rev-vdW-DF2 predicts that NiCp(NO) adsorbed on Si-terminated NiSi2(111) precovered with 7.8 Cl per nm² (1.15 nm² cell) (remark: an adsorbed state may be short-lived) has a maximum Ni-C bond length within the adsorbate of 2.11 angstrom, an adsorbate C–C bond length of 1.43 angstrom, a Ni-N bond length of the adsorbed species of 1.61 angstrom and a N-O bond length of the adsorbed species of 1.17 angstrom.